When Sc4Si3GeO14 in Pm is calculated with r2SCAN meta-GGA, the ε(0) is 13.3.

We ran DFT (PBEsol) on Rb4HFBr2 in P2/m and found that its ε(0) is 7.3.

When Cd2Sn3O8 in No. 12 (at a pressure of 3 GPa) is calculated with r2SCAN meta-GGA, the ε(0) is 9.7.

We ran DFT (PBEsol) on LaLuCN2O2 in No. 156 and found that its ε(0) is 13.1.

When Cs2Ac2Se3S in No. 6 is calculated with DFT (PBEsol), the ε(0) is 12.2.

We ran r2SCAN meta-GGA on Lu3Y2GaN6 in No. 187 and found that its ε(0) is 39.2.

We ran r2SCAN meta-GGA on antifluorite Li2Te (biaxially strained by -1.5% in the (001) plane) and found that its ε(0) is 7.9.

When CsZnP in No. 187 is calculated with DFT (PBEsol) (remark: doubtful), the ε(0) is 12.7.

When gamma-H2CdO2 (biaxially strained by +2% in the (001) plane) is calculated with DFT (PBEsol), the ε(0) is 8.8.

We ran DFT (PBEsol) on HfTi3Rh4As4 in P-43m (remark: doubtful) and found that its ε(0) is 25.5.

We ran DFT (PBEsol) on KLiO in P4/nmm and found that its ε(0) is 9.9.

When ScInO3 in No. 148 is calculated with DFT (PBEsol), the ε(0) is 16.1.